Computed values

HSE06 hybrid DFT predicts that the Ni interstitial in diamond (C) (in the lowest form on its migration path) (remark: the same calculation in r2SCAN missed its lab check) has a V_rel (q = 0) of 15.4 Å³.
r2SCAN meta-GGA gives the vanadium vacancy in vanadium silicide VSi₂ (space group P6₂22, no. 180) a defect relaxation volume (243-site supercell) of -2.0 Å³ and a shortest vacancy–Si distance of 2.40 Å.
HSE06 hybrid DFT predicts that Ge on In's site in bixbyite In2O3 (space group Ia-3) (in its lowest form at each charge) (remark: not checked against measurements) has a charge-state +1 relaxation volume, Fermi level pinned to the valence band edge of -10.4 Å³, a charge-state +1 relaxation volume, Fermi level pinned to the conduction band edge of -4.5 Å³, a sensitivity of the defect formation energy to biaxial tensile strain in the (001) plane, charge state +1, electron chemical potential at the VBM of 114 meV/%, a dE_f/dε for uniaxial stress ∥ [110] (ε > 0 in tension, q = +1, EF = E_VBM, min. over orientations) of 19 meV/% and a max. dE_f/dε over orientations (uniaxial stress ∥ [110], tensile ε > 0, q = +1, EF = E_VBM) of 58 meV/%.
RPBE gives a Nb dopant on an Al site in B2 RuAl (remark: not checked against measurements) a relaxation volume of 5.1 Å³, a strain derivative of the formation energy under tensile biaxial strain in the (001) plane of -65 meV/% and a ∂E_form/∂ε for [100] uniaxial loading with free lateral relaxation, tensile strain positive of -22 meV/%.
RPBE gives a defect pair of the Ti vacancy and an Au dopant on a Ti site in C54 TiSi₂ (space group Fddd, no. 70) (in the lowest form on its migration path) (remark: a rival form or path lies close; not checked against measurements) a relaxation volume of 0.1 Å³.
DFT (PBEsol) gives a Zn substitutional in alpha-Ti (remark: this method missed its lab check) a relaxation volume of -3.8 Å³, a strain derivative of the formation energy under tensile biaxial strain in the (001) plane of 45 meV/% and a ∂E_form/∂ε for [100] uniaxial loading with free lateral relaxation, tensile strain positive of 13 meV/%.
DFT (PBEsol) predicts that a vanadium substitutional in α-Co (remark: the same calculation in RPBE missed its lab check) has a relaxation volume of 0.6 Å³, a strain derivative of the formation energy under tensile biaxial strain in the (001) plane of -26 meV/% and a ∂E_form/∂ε for [100] uniaxial loading with free lateral relaxation, tensile strain positive of -7 meV/%.
DD-r2SCAN gives a defect pair of the B vacancy and a C dopant on a N site in c-BN (in its lowest form at each charge) (remark: not checked against measurements) a V_rel (q = 0) of 2.5 Å³, a strain derivative of the formation energy in charge state 0 under tensile biaxial strain in the (001) plane of -99 meV/%, a strain derivative of the defect formation energy for uniaxial stress along [110] (tensile strain positive), charge state 0, minimum over defect orientations of -81 meV/% and a rate of change of the formation energy with uniaxial-stress tensile strain along [110], q = 0, highest value over orientations of -19 meV/%.
HSE06 hybrid DFT gives the Ga vacancy in gallium phosphide GaP (in its lowest form at each charge) (remark: not checked against measurements) a charge-state -3 relaxation volume, Fermi level pinned to the valence band edge of -11.7 Å³, a charge-state -3 relaxation volume, Fermi level pinned to the conduction band edge of -2.1 Å³, a sensitivity of the defect formation energy to biaxial tensile strain in the (001) plane, charge state -3, electron chemical potential at the VBM of 73 meV/% and a dE_f/dε (uniaxial stress ∥ [110], tensile ε > 0, q = -3, EF = E_VBM) of 36 meV/%.
HSE06 hybrid DFT gives Y on Zr's site in monoclinic ZrO2 (space group P21/c) (in its lowest form at each charge) (remark: not checked against measurements) a charge-state -1 relaxation volume, Fermi level pinned to the valence band edge of 6.4 Å³, a charge-state -1 relaxation volume, Fermi level pinned to the conduction band edge of 7.0 Å³, a sensitivity of the defect formation energy to biaxial tensile strain in the (001) plane, charge state -1, electron chemical potential at the VBM of -152 meV/% and a dE_f/dε (uniaxial stress ∥ [100], tensile ε > 0, q = -1, EF = E_VBM) of -71 meV/%.
DFT (PBEsol) gives interstitial Ge in diamond cubic Si (space group Fd-3m) (in the lowest form on its migration path) (remark: a rival form or path lies close; the same calculation in r2SCAN missed its lab check) a V_rel (q = 0) of 13.3 Å³.
HSEsol gives a Ti dopant on a Hf site in monoclinic HfO₂ (space group P2₁/c, no. 14) (in its lowest form at each charge) (remark: not checked against measurements) a V_rel (q = 0) of -5.2 Å³, a strain derivative of the formation energy in charge state 0 under tensile biaxial strain in the (001) plane of 115 meV/% and a strain derivative of the defect formation energy under uniaxial tension along [100], charge state 0 of 32 meV/%.
HSE06 hybrid DFT gives a Sb dopant on a N site in gallium nitride GaN (in its lowest form at each charge) (remark: the spin is unsure; not checked against measurements) a charge-state +2 relaxation volume, Fermi level pinned to the valence band edge of 23.5 Å³, a charge-state +2 relaxation volume, Fermi level pinned to the conduction band edge of 35.7 Å³, a sensitivity of the defect formation energy to biaxial tensile strain in the (001) plane, charge state +2, electron chemical potential at the VBM of -400 meV/% and a dE_f/dε (uniaxial stress ∥ [100], tensile ε > 0, q = +2, EF = E_VBM) of -136 meV/%.
HSE06 hybrid DFT predicts that interstitial O in beta-Ga2O3 (space group C2/m) (in its lowest form at each charge) (remark: not checked against measurements) has a V_rel (q = 0) of 8.7 Å³, a strain derivative of the formation energy in charge state 0 under tensile biaxial strain in the (001) plane of -139 meV/% and a strain derivative of the defect formation energy under uniaxial tension along [100], charge state 0 of 4 meV/%.
r2SCAN meta-GGA gives the Y vacancy in Al₃Y intermetallic (space group P6₃/mmc, no. 194) a defect relaxation volume (96-site supercell) of -10.9 Å³.
DD-r2SCAN gives a defect pair of the N vacancy and a B dopant on a Si site in β-Si₃N₄ (in its lowest form at each charge) (remark: not checked against measurements) a V_rel (q = 0) of -8.2 Å³, a strain derivative of the formation energy in charge state 0 under tensile biaxial strain in the (001) plane of 150 meV/%, a strain derivative of the defect formation energy for uniaxial stress along [100] (tensile strain positive), charge state 0, minimum over defect orientations of -40 meV/% and a rate of change of the formation energy with uniaxial-stress tensile strain along [100], q = 0, highest value over orientations of 156 meV/%.